* zinc(II) oxide (P63mc, No. 186), cobalt on the zinc site at the (10-10) inversion domain boundary (IDB*), charge state 0: r²SCAN (remark: not checked against measurements) E_seg at the site nearest the fault plane, negative for binding -0.009 eV
* wolfram (Im-3m, No. 229), substitutional Se on the W site at the maximum of the generalized stacking fault energy (GSFE) curve for 1/2[11-1] slip on the (112) plane: PBEsol on r2SCAN geometries (remark: not checked against measurements) E_seg at the site nearest the fault plane, negative for binding -1.536 eV
* Cu (Fm-3m), In on Cu's site at the top of the slip by 1/2[1-10] on (110): PBEsol on r2SCAN geometries (remark: not checked against measurements) E_seg at the site nearest the fault plane, negative for binding -0.156 eV, E_seg at the most stable site near the fault, negative for binding -0.156 eV
* ruthenium monoaluminide (Pm-3m, No. 221), Cu substituting for Ru at the (110) antiphase boundary, displacement vector 1/2[1-11], after lateral displacement from the ideal structure: RPBE on r2SCAN geometries (remark: not checked against measurements) E_seg at the site nearest the fault plane, negative for binding 0.415 eV, E_seg at the most stable site near the fault, negative for binding -0.007 eV
* germanium (Fd-3m, No. 227), nitrogen on a germanium site at a coherent twin boundary (CTB) on (111), charge state +1: HSE06 on r2SCAN geometries (VASP) (remark: not checked against measurements) E_seg at the site nearest the fault plane, negative for binding -0.024 eV, E_seg at the most stable site near the fault, negative for binding -0.036 eV
* Ag (Fm-3m), As on Ag's site at the intrinsic stacking fault on (111): r2SCAN (VASP) (remark: not checked against measurements) E_seg at the site nearest the fault plane, negative for binding -0.044 eV
* Mo (Im-3m), S on Mo's site at the coherent twin boundary on (112): RPBE on r2SCAN geometries (remark: not checked against measurements) E_seg at the site nearest the fault plane, negative for binding -0.203 eV, E_seg at the most stable site near the fault, negative for binding -0.559 eV
* one niobium atom incorporated on the titanium sublattice of C54-type TiSi2 at 1.8 Å below the silicon-terminated (111) face, indices refer to a cell with a < b < c: RPBE on rescaled rev-vdW-DF2 geometries (remark: the same calculation in rev-vdW-DF2 missed its lab check on pure metals; the clean surface is partly reconstructed; reference state: run without spin, though it may be magnetic) segregation energy E_seg with respect to the same type of site at a depth of 4.7 Å (negative if this site is favoured) 0.12 eV
* Si-terminated tetragonal WSi2(112) with one W atom 1.2 Å below the surface replaced by C, relaxed C position: off-site: RPBE on rescaled rev-vdW-DF2 geometries (remark: the same calculation in rev-vdW-DF2 missed its lab check on pure metals; a host atom moved far off its site; metastable, as a structure with a displaced host atom lies lower; reference state: metastable, as a structure with a displaced host atom lies lower) segregation energy E_seg with respect to the same type of site at a depth of 5.1 Å (negative if this site is favoured) -1.63 eV
* zinc(II) selenide (F-43m, No. 216), Co_Zn at the ISF on the (111) plane, charge state 0: r²SCAN (remark: not checked against measurements) E_seg at the site nearest the fault plane, negative for binding 0.021 eV, E_seg at the most stable site near the fault, negative for binding 0.005 eV, Δγ per 1% of sites (dilute random solution estimate) 0.4 mJ/m²
* aluminium (Fm-3m, No. 225), zirconium on an aluminum site at a coherent twin boundary (CTB) on (111): r2SCAN (VASP) (remark: not checked against measurements; the reference site may not be converged) E_seg at the site nearest the fault plane, negative for binding -0.057 eV
* aluminium nitride (P63mc, No. 186), germanium on the aluminum site at the (10-10) inversion domain boundary (IDB*), charge state +1: HSE06 on r2SCAN geometries (remark: not checked against measurements) E_seg at the site nearest the fault plane, negative for binding 0.109 eV, E_seg at the most stable site near the fault, negative for binding -0.017 eV
* Ru (Fm-3m), interstitial F at the intrinsic stacking fault on (111): PBEsol on rescaled r2SCAN geometries (VASP) (remark: not checked against measurements) segregation energy for the most stable site in the planar fault, with negative values meaning binding 0.247 eV, E_seg at the most stable site near the fault, negative for binding -0.027 eV
* gold (Fm-3m, No. 225), substitutional Te on the Au site at the maximum of the generalized stacking fault energy (GSFE) curve for 1/6[11-2] slip on the (111) plane: r²SCAN (remark: not checked against measurements) E_seg at the site nearest the fault plane, negative for binding -0.163 eV, Δγ per 1% of sites (dilute random solution estimate) -4.6 mJ/m²
* gallium(III) nitride (P63mc, No. 186), Se substituting for N at an extrinsic stacking fault (ESF) on (0001), charge state +1: HSE06 on r2SCAN geometries (remark: not checked against measurements) dopant segregation energy at the site closest to the fault plane, taken from the side of the polar fault with the lower dopant energy, negative values meaning segregation is favored 0.117 eV, minimum segregation energy over sites near the planar fault, for the side of the polar fault on which the defect has the lower energy, negative if bound to the fault -0.040 eV
* InN (P63mc), C on N's site at the inversion domain boundary of the type IDB* on (10-10), charge -1: HSE06 on r2SCAN geometries (remark: not checked against measurements) E_seg at the site nearest the fault plane, negative for binding 0.158 eV, E_seg at the most stable site near the fault, negative for binding -0.040 eV
* Cu in place of one Co atom 3.0 Å below the Co/Si-terminated CoSi(100) surface: RPBE on rescaled rev-vdW-DF2 geometries (remark: the same calculation in rev-vdW-DF2 missed its lab check on pure metals) segregation energy E_seg with respect to the same type of site at a depth of 4.3 Å (negative if this site is favoured) -0.13 eV
* one Al atom filling a single Sc vacancy in the top atomic layer of the Sc-terminated (010) facet of ScSi, axes c < a < b: RPBE on rescaled rev-vdW-DF2 geometries (remark: the same calculation in rev-vdW-DF2 missed its lab check on pure metals; reference state: run without spin, though it may be magnetic) segregation energy E_seg with respect to the same type of site at a depth of 4.8 Å (negative if this site is favoured) -0.51 eV
* Si (Fd-3m), As on Si's site at the extrinsic stacking fault on (111), charge 0, with its carrier, as in a heavily doped crystal: PBEsol on rescaled r2SCAN geometries (VASP) (remark: not checked against measurements) E_seg at the site nearest the fault plane, negative for binding 0.010 eV, E_seg at the most stable site near the fault, negative for binding -0.008 eV
* nickel monoaluminide (Pm-3m, No. 221), Nb substituting for Ni at the (112) antiphase boundary, one half-crystal displaced by 1/2[11-1] relative to the other: r²SCAN (remark: not checked against measurements; may be too low, as whole planes slid) E_seg at the site nearest the fault plane, negative for binding -1.195 eV
* Ta (Im-3m), Mn on Ta's site at the top of the slip by 1/2[1-11] on (110): r²SCAN (remark: not checked against measurements) E_seg at the site nearest the fault plane, negative for binding -0.040 eV, Δγ per 1% of sites (dilute random solution estimate) 1.0 mJ/m²
* gallium(III) antimonide (F-43m, No. 216), interstitial helium at a coherent (111) twin boundary, rotational twin, defect charge q = 0: r²SCAN (remark: not checked against measurements) segregation energy for the most stable site in the planar fault, with negative values meaning binding -0.138 eV
* gallium(III) arsenide (F-43m, No. 216), Fe substituting for Ga at the (110) antiphase boundary, laterally displaced from the ideal structure, net charge 0 e (e > 0): r²SCAN (remark: not checked against measurements; an electronic state is unsure; a structure wasn't relaxed in its final electronic state) E_seg at the site nearest the fault plane, negative for binding 0.189 eV, E_seg at the most stable site near the fault, negative for binding -0.072 eV
* carbon (Fd-3m, No. 227), Bi_C at the ISF on the (111) plane, charge state +1: r2SCAN (VASP) (remark: not checked against measurements) E_seg at the site nearest the fault plane, negative for binding -0.923 eV
* cadmium(II) telluride (F-43m, No. 216), interstitial sodium at a coherent (111) twin boundary, rotational twin, defect charge q = +1: HSE06 on r2SCAN geometries (remark: not checked against measurements) minimum segregation energy over sites in the planar fault, for the side of the polar fault on which the defect has the lower energy, negative if bound to the fault -0.156 eV
* metallic rhodium (Fm-3m, No. 225), substitutional Au on the Rh site at the maximum of the generalized stacking fault energy (GSFE) curve for 1/6[11-2] slip on the (111) plane: r²SCAN (remark: not checked against measurements) E_seg at the site nearest the fault plane, negative for binding -0.180 eV, Δγ per 1% of sites (dilute random solution estimate) -6.0 mJ/m²
* Ti (P63/mmc), Se on Ti's site at the I2 stacking fault on (0001): RPBE on r2SCAN geometries (remark: not checked against measurements; the reference site may not be converged) E_seg at the site nearest the fault plane, negative for binding -0.432 eV
* Ir (Fm-3m), interstitial B at the intrinsic stacking fault on (111): PBEsol on r2SCAN geometries (remark: not checked against measurements) segregation energy for the most stable site in the planar fault, with negative values meaning binding 0.260 eV, E_seg at the most stable site near the fault, negative for binding 0.022 eV
* indium(III) phosphide (F-43m, No. 216), Sc_In at the ISF on the (111) plane, charge state 0: PBEsol on rescaled r2SCAN geometries (VASP) (remark: not checked against measurements) E_seg at the site nearest the fault plane, negative for binding -0.059 eV
* niobium metal (Im-3m, No. 229), substitutional Pb on the Nb site at the maximum of the generalized stacking fault energy (GSFE) curve for 1/2[1-11] slip on the (110) plane: PBEsol on r2SCAN geometries (remark: not checked against measurements) E_seg at the site nearest the fault plane, negative for binding 0.023 eV
* SiC (P63mc), Pb on Si's site at the stacking fault (4,1) on (0001), 4H polytype, Zhdanov numbers counted towards the Si face, charge 0: HSE06 on r2SCAN geometries (VASP) (remark: not checked against measurements) ΔE_seg = E(site nearest fault plane) − E(bulk hexagonal site) 0.049 eV, ΔE_seg = E(lowest-energy site near fault) − E(bulk hexagonal site) 0.001 eV
* Cl in place of one Si atom 0.6 Å below the Ni-terminated δ-Ni2Si(100) surface, axes b < a < c, Cl relaxes off the site: RPBE on rescaled rev-vdW-DF2 geometries (remark: the same calculation in rev-vdW-DF2 missed its lab check on pure metals; reference state: metastable, as a structure with a displaced host atom lies lower) segregation energy E_seg with respect to the same type of site at a depth of 3.5 Å (negative if this site is favoured) -3.44 eV